Computed values

[HSE06//r²SCAN+rVV10] GaN(0001) with 75% of the surface Ga atoms terminated by NH2 and 25% by NH3, after adsorption of 7.6 HCl/nm², 1.05 nm² cell (remark: a rebuilt layer, which a real surface needn't reach; the polar slab has an unscreened field): shift of the vacuum level from the unmodified surface (against the potential deep in the slab) = 0.56 eV
[HSE] 3C-CSi, scandium incorporated on the silicon sublattice, in its lowest form at each charge (remark: the spin is unsure; not checked against measurements): relaxation volume (charge +1, Fermi level at the valence band top) = 9.2 Å³, relaxation volume (charge +1, Fermi level at the conduction band bottom) = 8.8 Å³, slope of the formation energy with tensile biaxial strain in the (001) plane (charge +1, Fermi level at the valence band top, minimum over orientations) = -185 meV/%, slope of the formation energy with tensile biaxial strain in the (001) plane (charge +1, Fermi level at the valence band top, maximum over orientations) = -173 meV/%, slope of the formation energy with tensile strain under uniaxial stress along [110] (charge +1, Fermi level at the valence band top, minimum over orientations) = -101 meV/%, slope of the formation energy with tensile strain under uniaxial stress along [110] (charge +1, Fermi level at the valence band top, maximum over orientations) = -91 meV/%
[r²SCAN+rVV10] single Nb adatom on α-cristobalite SiO2(101) with 4.9 single silanols per nm², unreacted with the surface (remark: this method missed its lab check; rests on an intact structure that is metastable against reacting with the surface): binding energy against the free atom (positive if bound) = 1.04 eV
[DD-PBE0] vacant O site in amorphous In–Ga–Mg oxide (In:Ga:Mg = 1:1:1) (remark: a learned potential made the glass; not checked against measurements): standard deviation over sites of the lowest single-hop barrier (charge +2, the vacancy moves) = 0.33 eV
[LAK ΔSCF on r²SCAN geometries] a-InGaZnO4 obtained at a quenching rate of 3 K ps⁻¹, In atom (neighbours O at 2.05, 2.11, 2.16, 2.16 and 2.36 Å; nearest metal Ga at 3.03 Å), defect-free, quenched sample 6 (remark: not checked against measurements; a learned potential made the glass): core-level In 3d binding-energy shift (relative to its element's mean in the defect-free film) = 0.33 eV
[LC-ωPBE] Si dangling bond back-bonded to three Si atoms near the Al2O3/Si(001) interface, 0.9 Å into the Si from interface 1, the upper (001) face of Si against Al2O3, total charge 0, reaction: Si• + H2 → Si-H + H (remark: one path at one site in one model; the bonds that change differ from those named; the same calculation in HSE06 missed its lab check): reaction energy from separated reactants to separated products = 1.22 eV
[DFT-LDA] (Al, P) co-doped monoclinic HfO2 (P21/c) with 9.38% Al and 9.38% P on the cation sites, stress-free, one quasi-random Hf26Al3P3O64 cell (remark: not checked against measurements): shortest edge of the pseudocubic cell = 5.018 Å, middle edge of the pseudocubic cell = 5.108 Å, longest edge of the pseudocubic cell = 5.269 Å
[r²SCAN] anatase (O2Ti), chromium incorporated on the titanium sublattice, net spin 1 μB at charge +3 and 2 μB at charge +2 (remark: the same atoms are lower as another defect; the spin is unsure; a lower electronic state was found; the carrier changes its orbital on the way; from an extrapolated curve; such barriers missed their lab check, and real ones can be far lower): classical capture barrier from the configuration-coordinate curves (electron capture at charge +3) = 0.35 eV
[r²SCAN+rVV10 with HSE06 band edges] rhombohedral Bi2Te3 in R-3m, molybdenum interstitial, in the growth that favours it most, with chemical potentials relative to the elements of -0.08 eV for Mo (remark: a lower state may be missing; the defect may not keep this charge in a larger cell; not checked against measurements): formation energy with Fermi level at valence band top (charge +4) = 0.70 eV
[optB88-vdW on rev-vdW-DF2 geometries] bare RuO2(110), ordered monolayer of the phosphonic acid C8H19O3P (R-PO(OH)2 → RPO3H* + H*, R = octyl, H* on a surface anion), 2.55 molecules per nm², 1 per cell (remark: not checked against measurements; r2SCAN+rVV10's magnetism here may be an artefact; without spin, though the layer may be magnetic): reaction energy per molecule (from the uncoated surface and the gas, negative if favourable) = -4.50 eV
[HSE06 ΔSCF on r²SCAN geometries] amorphous mixed oxide of indium, gallium and zinc in the atomic proportions 1:4:1, defect-free, quenched sample 7 (remark: such values missed their lab check; a learned potential made the glass): change in the mean binding-energy difference O 1s less In 3d (relative to crystalline In2O3) = 0.27 eV, change in the mean binding-energy difference O 1s less Ga 2p (relative to crystalline β-Ga2O3) = -0.19 eV, change in the mean binding-energy difference O 1s less Zn 2p (relative to crystalline ZnO) = 0.01 eV
[LC-ωPBE-D3(BJ)/SMD//B3LYP-D4] H3PO4-assisted water attack on B(OH)F–OSi(OH)3 with B–O bond rupture in the aqueous phase (molecular model of borosilicate glass), 3 further explicit waters, etchant at 1 mol/L, associative path (remark: this method missed its lab check; the change with temperature is unreliable; rough, as its top isn't a saddle): log10 of the Eyring rate per bond in s⁻¹ (80 °C, 1 mol/L of etchant) = 4.9, log10 of the Eyring rate per bond in s⁻¹ (160 °C, 1 mol/L of etchant) = 4.5
[r²SCAN+rVV10 on rev-vdW-DF2 geometries] clean (10-10) facet of AlN, ordered monolayer of the thiol C11H24OS (R-SH → RS* + H*, R = 11-hydroxyundecyl, H* on a surface anion), 4.32 molecules per nm², 2 per cell (remark: this kind of calculation missed its lab check; such changes were mostly too negative): change in work function on coating (the step in the vacuum level, with no band bending) = -0.33 eV
[LAK on r²SCAN geometries] a-InGaO (In:Ga = 3:1), O atom (bonded to 3 In and 1 Ga; to 2 In and 1 Ga without the defect; 2.56 Å from the defect) at an O vacancy holding one H (charge +1; as H on metal; the missing O was bonded to 3 In and 1 Ga; nearest metals Ga at 2.0 Å, In at 2.1 Å, In at 2.2 Å, In at 2.4 Å and In at 3.6 Å) (remark: such values missed their lab check; a learned potential made the glass): quadrupole coupling C_Q of ¹⁷O = 2.66 MHz
[optB86b-vdW] ZrSSe/HfSe2 heterobilayer (top/bottom) in AbC/AcB stacking, upper layer Se-Zr-S bottom to top, sites lettered from the bottom, anions in capitals, strained to a common lattice (remark: not checked against measurements): electrostatic potential step (vacuum above minus below) = 86.0 mV, interlayer shear mode of rigid layers = 13.8 cm-1, interlayer breathing mode of rigid layers = 31.3 cm-1
[BEEF-vdW on rev-vdW-DF2 geometries] bare (0001)-oriented ruthenium surface, ordered monolayer of the thiol C6HF5S (R-SH → RS* + ½ H2, R = pentafluorophenyl), 3.17 molecules per nm², 2 per cell (remark: this kind of calculation missed its lab check; such changes were mostly too negative; a ring has leant over, and binds through its carbons): change in work function on coating = 0.40 eV